With ωB97M-V//ωB97X-D3(BJ), we obtain for formation of the O⁺ fragment ion from gaseous NbO<sub>2</sub>Br⁺ by neutral loss of NbOBr (remark: not checked against measurements) a dissociation energy at 0 K of 9.69 eV. With PBEsol on HSE06 geometries, we obtain for the point defect Sb<sub>Hf</sub> in ordered Hf<sub>0.5</sub>Zr<sub>0.5</sub>O<sub>2</sub> in Pc (polar orthorhombic phase, Hf and Zr in alternate (001) planes, charge -2, spin 1/2, about C1 symmetry, nucleus: O with 1 Hf at 2.01 Å and 2 Zr at 2.08 to 2.17 Å, 2.17 Å from the atom with the most spin) (remark: this charge is never the stable one; a lower, rearranged state exists) an isotropic ¹⁷O hyperfine coupling a of -0.34 MHz, an axial ¹⁷O hyperfine coupling b (A∥ = a + 2b) of -4.12 MHz, a quadrupole coupling eQVzz/h of ¹⁷O of 0.52 MHz and a net spin on the atom (in its Voronoi cell) of 0.060 electrons. Calculations on Mo(CO)6 adsorbed on a full inhibitor layer of butylphosphonic acid (bound by BuPO3H2 + OH* → PC4H10O3* + H2O; 3.4 per nm²) on amorphous SiO<sub>2</sub> with 4.1 OH per 100 Å² of surface (surface cell area 1.45 nm²) with r2SCAN+rVV10 (remark: one patch of a glass that a learned potential made; the slab has a lower form) yield a shortest distance from the molecule's O to an inhibitor's H of 2.49 Å, a height of the precursor's Mo above the undisturbed layer's top heavy atom of -1.1 Å and a net Bader charge of the adsorbed molecule of -0.03 e. With r2SCAN, we obtain for amorphous indium gallium zinc oxide (In:Ga:Zn = 2:1:2 in atomic ratio) with interstitial chlorine (charge -1, as a chloride ion, with Cl bonded to Zn at 2.45 Å, In at 2.58 Å, Zn at 2.63 Å, In at 2.76 Å) (remark: a learned potential made the glass) a highest harmonic wavenumber of the defect's atoms, with the host held of 274 cm-1 and a Bader charge of that Cl of -0.70 e. With r2SCAN+rVV10//rev-vdW-DF2, we obtain for TiBr2 in P-3m1 (remark: has imaginary modes; open d shells are described poorly without a U; only collinear orders in a small cell were searched) a net magnetic moment per formula unit of 2 μB and a largest atomic moment of 1.71 μB. Calculations on an isolated Rh adatom on Mo(110) with a 0.5 ML (2×1) overlayer of O occupying threefold hollow sites with r2SCAN+rVV10 (remark: this method missed its lab check on metal adatoms; the adatom is metastable, as it's lower once it enters or rearranges the surface) yield an adsorption energy from the free atom (negative if bound) of -4.766 eV. Calculations on the reaction O-GaMe2* + H2O → O-GaMe(OH)* + CH4 (co-reactant's ligand exchange; following O-H* + GaMe3 → O-GaMe2* + CH4; the grafted Ga is bonded to one O and one OH of the surface) on hydroxylated beta-Ga<sub>2</sub>O<sub>3</sub> (010) surface with 5.8 terminal and 5.8 bridging OH groups per square nanometre (1.37 nm² supercell) with transition-state theory on ωB97M-V//r2SCAN+rVV10 (remark: r2SCAN+rVV10 missed its lab check on barriers) yield a log10 of the rate of crossing the barrier in s⁻¹ (from the gas at 1 Torr, per free site, 100 °C) of -0.3, a log10 of the rate of crossing the barrier in s⁻¹ (from the gas at 1 Torr, per free site, 200 °C) of 0.1, a log10 of the rate of crossing the barrier in s⁻¹ (from the gas at 1 Torr, per free site, 300 °C) of 0.4, a log10 of the rate of crossing the barrier in s⁻¹ (from the gas at 1 Torr, per free site, 400 °C) of 0.6, a log10 of the rate constant of crossing the barrier in s⁻¹ (from the adsorbed state, 100 °C) of 0.6 and a log10 of the rate constant of crossing the barrier in s⁻¹ (from the adsorbed state, 200 °C) of 3.2. With HSE06-D3(BJ)//r2SCAN+rVV10, we obtain for the reaction Ga* + F* + CH4(g) → Ga(CH3)* + HF(g) at a top Ga atom (originally bonded to 6 F) on sixfold-coordinated site on GaF<sub>3</sub>(01-12) (2.01 nm² supercell) (remark: not checked against measurements; a state may be metastable) a reaction energy of the ligand's uptake of 0.73 eV. With HSE06+rVV10 on r2SCAN+rVV10 geometries, we obtain for one Mo atom on free-standing monolayer 1H-WS2 with O in place of one S of the upper face (remark: the same calculation in r2SCAN+rVV10 missed its lab check) an energy relative to the free atom (at the transition state for passing through) of 2.10 eV and an energy relative to an adatom on the pristine sheet (at the transition state for passing through) of 2.89 eV. With RPBE//rev-vdW-DF2, we obtain for NH3 adsorbed on Al-terminated γ-TiAl(110) (remark: the same calculation in rev-vdW-DF2 missed its lab check on binding energies) a harmonic free energy of adsorption at 10 Pa (200 °C) of 0.52 eV, a harmonic free energy of adsorption at 10 Pa (300 °C) of 0.73 eV and a harmonic free energy of adsorption at 10 Pa (400 °C) of 0.94 eV. With ωB97X-D3(BJ), we obtain for gaseous Ru(MeCp)H⁺ (doublet, cation of: hydrido(methylcyclopentadienyl)ruthenium) a zero-point energy of 3.276 eV. With transition-state theory on ωB97M-V//r2SCAN+rVV10, we obtain for the reaction O-H* + benzaldehyde → O-(benzaldehyde·H)* on amorphous HfO<sub>2</sub> with 6.7 OH per 100 Å² of surface (1.19 nm² surface unit cell, gas-phase pressure of 10 Pa) (remark: r2SCAN+rVV10 missed its lab check on sticking probabilities; one patch of a glass that a learned potential made; with estimated vibrations) a log10 of the rate constant of the reaction from the adsorbed state in s⁻¹ (250 °C) of -0.2. Calculations on the Cr<sub>i</sub>–Al<sub>Si</sub> complex in Si-I (charge +1, spin 2, about Cs symmetry, nucleus: Si with 4 Si at 2.33 to 2.42 Å and 1 Cr at 2.53 Å, 2.53 Å from the atom with the most spin, mean of 2 alike) with PBEsol on HSE06 geometries yield a net spin on the atom (in its Voronoi cell) of 0.088 electrons. Calculations on the point defect Ni<sub>C</sub> in cubic diamond (C) with r2SCAN with HSE06 band edges (remark: this method missed its lab check on levels) yield a zero phonon line (electron capture at charge +1) of 3.52 eV, a relaxation energy (electron capture at charge +1) of 0.30 eV, a mean phonon energy (electron capture at charge +1) of 81 meV, a lower bound on the Huang Rhys factor (electron capture at charge +1) of 3.7, a classical barrier to nonradiative capture (electron capture at charge +1) of 8.73 eV and an emission width at 300 K (electron capture at charge +1) of 0.38 eV. With HSE06 on r2SCAN geometries, we obtain for an O atom (bonded to 2 In, 1 Ga and 1 Zn; 3.70 Å from the defect) at interstitial H (charge +1; as a hydroxyl; nearest metals Ga at 2.3 Å, In at 2.5 Å, In at 2.8 Å, In at 3.1 Å and Zn at 3.2 Å) in amorphous InGaZnO4 (cooled at 3 K/ps) (remark: such values missed their lab check; a learned potential made the glass) a quadrupole coupling C_Q of ¹⁷O of -3.86 MHz. Calculations on the reaction SiH3CH3(g) → SiH3* + CH3* (dissociative adsorption) at neighbouring atoms of two dimers in one row (bare Ge and bare Ge) on H/Si(001)-(2×1), H-covered everywhere but the reaction site (2.36 nm² supercell) with transition-state theory on HSE06-D3(BJ)//r2SCAN+rVV10 (remark: r2SCAN+rVV10 missed its lab check on barriers) yield a log10 of the rate of crossing the barrier in s⁻¹ (from the gas at 1 Torr, per free site, 400 °C) of -3.2, a log10 of the rate of crossing the barrier in s⁻¹ (from the gas at 1 Torr, per free site, 600 °C) of -2.1, a log10 of the rate of crossing the barrier in s⁻¹ (from the gas at 1 Torr, per free site, 800 °C) of -1.3, a log10 of the rate of crossing the barrier in s⁻¹ (from the gas at 1 Torr, per free site, 1000 °C) of -0.8, a log10 of the rate constant of crossing the barrier in s⁻¹ (from the adsorbed state, 400 °C) of 3.5 and a log10 of the rate constant of crossing the barrier in s⁻¹ (from the adsorbed state, 600 °C) of 5.4. With r2SCAN+rVV10, we obtain for zinc-blende-type AlN alloyed with Ga at a cation fraction of 8.33% (unstressed, disorder represented by a single Al<sub>44</sub>Ga<sub>4</sub>N<sub>48</sub> quasirandom cell) (remark: not checked against measurements) an energy relative to the wurtzite phase of 42.8 meV per formula unit. Calculations on the reaction SiH2(g) → SiH2* (addition to dangling bonds; the Si atom bridges the two sites) at the two atoms of one dimer (bare Ge and bare Ge) on adsorbate-free Ge(001)-(2×1) (2.56 nm² supercell) with r2SCAN+rVV10 (remark: not checked against measurements; a structure isn't fully relaxed) yield a reaction energy (from the separated reactants to the product) of -3.17 eV. With B2GP-PLYP-D3(BJ)//ωB97X-D3(BJ), we obtain for gaseous In(NMe2) (name: (dimethylamido)indium) (remark: not checked against measurements; more diffuse functions might bind the anion more) an adiabatic electron affinity of 0.09 eV and an anion vertical detachment energy of 0.09 eV. With transition-state theory on r2SCAN+rVV10, we obtain for the reaction O-H* + SiH3Me → O-SiH2Me* + H2 (SiH3Me = methylsilane) on amorphous Al<sub>2</sub>O<sub>3</sub> with 7.2 OH per 100 Å² of surface (1.11 nm² surface unit cell, gas-phase pressure of 10 Pa) (remark: this method missed its lab check on sticking probabilities; a higher saddle may lie on the way; one patch of a glass that a learned potential made; other bonds change too; the slab has a lower form) a log10 of the reverse rate constant in s⁻¹ (250 °C) of 0.4 and a log10 of the reaction probability per collision (250 °C) of -6.8. With ωB97M(2)//PBE0-D3(BJ), we obtain for the gas-phase reaction GaI → Ga + I (remark: not checked against measurements; spin-orbit coupling is treated only roughly) a bond dissociation enthalpy at 298 K of 332.1 kJ/mol. Calculations on an isolated pair of neutral O and In atoms (lowest electronic state found, head-on collision, by centre-of-mass energy) with scalar-relativistic r2SCAN (remark: not checked against measurements) yield a distance of closest approach (at 1000 eV) of 0.4635 Å and a distance of closest approach (at 3000 eV) of 0.2993 Å. With RPBE on rescaled r2SCAN geometries, we obtain for a freestanding 0.7-nm-thick (10-10)-oriented thin film of Ru in P6<sub>3</sub>/mmc (slab of 6 atomic layers cleaved to leave Ru 0.78 Å above the underlying plane on each face) (remark: functionals differ widely on its moments) a largest atomic magnetic moment of 0.10 μB, a lowest atomic magnetic moment (negative if opposed to the largest) of 0.01 μB and a net sum of the atomic magnetic moments (per 6-atom cell) of 0.26 μB. With HISS, we obtain for Al<sub>2</sub>O<sub>3</sub>/GaN(0001) interface with a nearby oxygen vacancy (1.1 Å into the amorphous Al2O3 from interface 1, the Ga face, (0001), of GaN against Al2O3, total charge +1, reaction: H in the O vacancy → the vacancy + H on a nearby anion) (remark: one path at one site in one model; not checked against measurements) a forward barrier of 2.17 eV, a reverse barrier of 0.76 eV and a reaction energy (final less initial state) of 1.41 eV. With RPBE//rev-vdW-DF2, we obtain for scission of chemisorbed RuH<sub>2</sub>(PF<sub>3</sub>)<sub>4</sub> into adsorbed RuH(PF<sub>3</sub>)<sub>4</sub> and adsorbed H on CsCl-type RuSi(110) with Ru/Si termination an energy of the transition state relative to the gas-phase reactant of 1.30 eV. With PBEsol + non-self-consistent spin-orbit coupling on rescaled r2SCAN geometries, we obtain for a freestanding 0.69-nm-thick (100)-oriented thin film of ZrN in Fm-3m (3-atomic-layer film with current flowing along [001] at 300 K) (remark: not checked against measurements) a ballistic conductance per width (Fermi level shifted by -0.2 eV) of 7.36 G₀/nm, a ballistic conductance per width (Fermi level shifted by -0.1 eV) of 7.76 G₀/nm, a ballistic conductance per width (Fermi level shifted by +0.1 eV) of 7.93 G₀/nm and a ballistic conductance per width (Fermi level shifted by +0.2 eV) of 8.04 G₀/nm. Calculations on the gas-phase reaction MoH2Cp2 + Si(OSiH3)3 → MoHCp2 + SiH(OSiH3)3 (second reactant: a molecular model of an E′ centre, which is a threefold Si with an unpaired electron; surface modeled: silica) with ωB97X-D3(BJ) yield a Hirshfeld charge on the Mo in the first product of 0.36 e, a Si-H distance (new bond in the second product) of 1.47 Å, a Si-H Mayer bond order (new bond in the second product) of 0.97 and a Hirshfeld charge on the Si at the reaction site in the second product of 0.56 e. Calculations on the point defect Sb<sub>Te</sub> in α-GeTe with DD-RSH-CAM + a hydrogenic model with r2SCAN's band mass (remark: spin-orbit coupling matters here, and is left out; this method missed its lab check) yield a transition level above valence band (0/-1) of 0.00 eV and a transition level below conduction band (0/-1) of 0.55 eV. With PBEsol, we obtain for the band of the rock of NH2 bonded to two Si (one mode per cell) at the reacting site before the step N-MoF5* + NH3 → N-MoF4(NH2)* + HF (earlier: MoF6 binds at N-H and loses F as HF; one surface proton had also moved) on β-Si3N4(0001) with 6.0 NH2 and 6.0 NH per nm² (1.5 nm² cell) (remark: such values missed their lab check in r2SCAN+rVV10; less sure, as it couples to atoms that were held) a harmonic wavenumber of 819 cm-1. Calculations on the gas-phase dissociative ionization e⁻ + IrCp(CO)(PF3) → Ir(CO)(PF3) + Cp⁺ + 2 e⁻ with r2SCAN-D4//ωB97X-D3(BJ) (remark: not checked against measurements) yield a thermochemical threshold energy at 0 K of 12.47 eV. With HSE06+rVV10 on r2SCAN+rVV10 geometries, we obtain for one Mn adatom on free-standing monolayer h-BN with a tetravacancy (one N and its three neighbours removed) with O substituted at all 6 rim sites (remark: the same calculation in r2SCAN+rVV10 missed its lab check) a binding energy (at its deepest site, against the free atom, positive if bound) of 0.26 eV and an energy relative to an adatom on the pristine sheet (at its deepest site) of -0.07 eV. With B2GP-PLYP-D3(BJ)//ωB97X-D3(BJ), we obtain for the gas-phase dissociation SeMe → Se + CH3 (remark: not checked against measurements) a bond dissociation energy at 0 K of 2.60 eV.